First-principles data

SiO$_2$ (amorphous, OH coverage 4.1 nm⁻²), reaction O-H* + O-Nb(NtBu)(NEt2)2* → (O)2Nb(NtBu)(NEt2)* + HNEt2 (later ligand exchange; following O-H* + Nb(NtBu)(NEt2)3 → O-Nb(NtBu)(NEt2)2* + HNEt2; the grafted Nb is bonded to one O of the surface), 1.45 nm² supercell / HSE06-D3(BJ)//r²SCAN+rVV10 (remark: one patch of a glass that a learned potential made) / calculated gap of the thin slab with its surface states (before the step): 5.05 eV / highest occupied level of the slab (before the step, relative to vacuum): -6.06 eV / lowest unoccupied level of the slab (before the step, relative to vacuum): -1.01 eV / calculated gap of the thin slab with its surface states (at the transition state): 5.04 eV